Calculations on the band of the O-H stretch of weakly hydrogen-bonded OH bonded to Mg and Si (one mode per cell) at the reacting site after the step Mg-O-H* + Hf(NMe2)4 → Mg-O-Hf(NMe2)3* + HNMe2 (earlier: MgCp2 binds at O-H and loses Cp as CpH, then H2O replaces the grafted group's Cp with OH, releasing CpH) on α-cristobalite SiO2(101) surface with 4.9 single silanol groups per nm² (cell area 1.6 nm²) with r2SCAN+rVV10 (remark: the product may have lower forms) yield a mean bond distance of the stretching bonds of 0.971 Å, a k∥ (Cartesian, interatomic, along the bond) of 46.0 eV/Å² and a hydrogen-bonded H···O separation of 2.39 Å.